Calculated properties

We ran r²SCAN on Ni2FeAl (space group Fm-3m) and found that its volume is 11.6 Å³/atom.

We ran r²SCAN on ThOs2Si2 (space group I4/mmm) and found that its phonon-limited resistivity at 300 K along the best direction is 13.74 μΩ cm.

When tetragonal LuAuTe2 (space group P-421m, tetragonal) is calculated with r2SCAN+rVV10, the lowest optical vibration at Γ is 17 cm⁻¹ and the top vibration frequency is 168 cm⁻¹.

We ran r2SCAN+rVV10 on monoclinic LiScCl4 (space group P2/m, monoclinic) and found that its net magnetic moment is 0.00 μB/atom.

We ran HSE on monoclinic RaBaZnN2 (space group C2/m, monoclinic) and found that its calculated band gap is 1.91 eV.

When orthorhombic HgGeSe3 (space group C2221, orthorhombic) is calculated with HSE, the calculated band gap is 1.68 eV.

We ran optB86b-vdW on SnGeF4 (space group P2/c) and found that its energy above competing phases is 19 meV/atom.

When orthorhombic CsHgTeF (space group Cmc21, orthorhombic) (gap: own, wavelength: 589, thickness: 500) is calculated with r2SCAN with independent particles and r2SCAN+rVV10's gap, where absorption reaches 1 per μm, the photon energy at which absorption reaches 1 per μm is 0.80 eV.